Formula & Case & Method & Remark & Result \\
\hline
N-terminated rock-salt TiN(111) / hcp Ru(0001) junction & layers listed bottom to top, 7:9 commensurate supercell, up to 1.2% strain, close-packed directions misaligned by 19° between successive crystals & RPBE & the same calculation in r2SCAN missed its lab check; an idealized interface & Ru-on-TiN work of adhesion 1.82 J/m2 \\
the fcc Rh(111) / L12 Al3Sc(111) junction & listed from the bottom up, matched at 13:3 surface cells, strained by up to 1.7%, each crystal's close-packed rows turned from the last one's by 16° & RPBE & the same calculation in r2SCAN missed its lab check; an idealized interface & work of adhesion between bottom Rh and top Al3Sc 3.47 J/m2 \\
the fcc Cu(111) / 4 atomic planes of hcp Ti(0001) / fcc Cu(111) junction & listed from the bottom up, matched at 4:3:4 surface cells, strained by up to 0.4%, each crystal's close-packed rows turned from the last one's by 30° then 30°, the two leads twinned & PBEsol & the same calculation in r2SCAN missed its lab check; an idealized interface & work of adhesion between the Ti and the upper Cu 3.64 J/m2 \\
the hcp Ru(0001) / Al3-terminated C15 Al2Ca(111) junction & listed from the bottom up, matched at 4:1 surface cells, strained by up to 2.2%, close-packed rows parallel & r²SCAN & this method missed its lab check; an idealized interface & work of adhesion between bottom Ru and top Al2Ca 4.44 J/m2 \\
the MnP-type NiSi(010) / 7 atomic planes of N-terminated rock-salt TiN(111) / bcc Mo(110) junction & listed from the bottom up, matched at 5:19:20 surface cells, strained by up to 3%, close-packed rows parallel & PBEsol & the same calculation in r2SCAN missed its lab check; an idealized interface; a lower structure may exist & work of adhesion (between the lower NiSi and the TiN) 3.04 J/m²; work of adhesion per unit area of the upper Mo to the TiN 5.76 J/m2 \\
the coincidence interface of Cu(111) with Al-terminated wurtzite AlN(0001) & matched at 13:9 surface cells, rotated by 13.9°, AlN strained by -2.2% and -2.2% & RPBE & the same calculation in r2SCAN missed its lab check; an idealized interface; depends a little on the partner's thickness & interfacial work of adhesion 2.52 J/m2 \\
contact between hcp Re(0001) (bottom) and fcc Cu(111) (top) & layers listed bottom to top, 13:16 commensurate supercell, up to 0.8% strain, close-packed directions misaligned by 14° between successive crystals & r²SCAN & this method missed its lab check; an idealized interface & Re/Cu work of adhesion, Re lower and Cu upper 3.27 J/m2 \\
C49 ZrSi2(001) / 4 atomic planes of hcp Ru(0001) / C49 ZrSi2(001) junction & layers given from bottom to top, coincidence supercell of 4:17:4 surface cells, strain ≤ 2.5%, close-packed directions rotated by 10° then 10° from one crystal to the next & PBEsol & the same calculation in r2SCAN missed its lab check; an idealized interface & work of adhesion of the interface between Ru and the upper ZrSi2 3.86 J/m2 \\
bcc Ta(110) / Si-terminated fluorite CoSi2(111) junction & layers listed bottom to top, 8:5 commensurate supercell, up to 0.8% strain, close-packed directions misaligned by 25° between successive crystals & PBEsol & the same calculation in r2SCAN missed its lab check; an idealized interface & work of adhesion between bottom Ta and top CoSi2 3.91 J/m2 \\
CsCl-type NiAl(110) / 4 atomic planes of hcp Ru(0001) / CsCl-type NiAl(110) junction & bottom-up layer order, 7:13:7 surface-cell ratio, up to 1.4% applied strain, close-packed rows parallel & PBEsol & the same calculation in r2SCAN missed its lab check; an idealized interface & work of adhesion of the interface between Ru and the upper NiAl 4.31 J/m2 \\
hcp Ru(0001) / 11 atomic planes of Ta-terminated WC-type TaN(0001) / hcp Ru(0001) junction & layers given from bottom to top, coincidence supercell of 16:13:16 surface cells, strain ≤ 1.4%, close-packed directions rotated by 14° then 14° from one crystal to the next & r²SCAN & this method missed its lab check; an idealized interface; it has moments that may be an artifact & work of adhesion per unit area of the upper Ru to the TaN 5.56 J/m2 \\
Al-terminated θ-CuAl2(110) / 3 atomic planes of Ta-terminated rock-salt TaN(111) / Al-terminated θ-CuAl2(110) junction & layers given from bottom to top, coincidence supercell of 3:7:3 surface cells, strain ≤ 2.1%, close-packed directions rotated by 17° then 17° from one crystal to the next & PBEsol & the same calculation in r2SCAN missed its lab check; an idealized interface; a layer is distorted or partly rebuilt & adhesive work between TaN and the CuAl2 above it 3.28 J/m2 \\